BEEF-vdW, with its ensemble's spread predicts that zinc-blende AlAs in F-43m, no. 216 has an E_f of -0.49 eV/atom. As measured, it has a formation enthalpy of -116.3 kJ/mol, or -0.6027 eV/atom (zincblende, 300 K). HSE06+D3 predicts that rutile CrO2 has a magnetic moment of 0.67 Bohr magnetons per atom. As measured, it has a saturation moment per atom of 0.67 μB (rutile, magnetization).